Computed values

Compound, Space group, Case, Method, Remark, Ballistic conductance per width (Fermi level shifted by -0.2 eV) [G₀/nm], Ballistic conductance per width (Fermi level shifted by -0.1 eV) [G₀/nm], Ballistic conductance per width (Fermi level shifted by +0.1 eV) [G₀/nm], Ballistic conductance per width (Fermi level shifted by +0.2 eV) [G₀/nm]
cubic iridium, Fm-3m, "freestanding 0.77 nm thick membrane with (100) surface orientation, made, thickness: 4 atomic layers, top-side adsorbate: ordered F at 6.7 atoms/nm², temperature: 300 K, transport direction: [011]", RPBE on rescaled r2SCAN geometries, not checked against measurements, 14.2, 14.4, 13.1, 11.9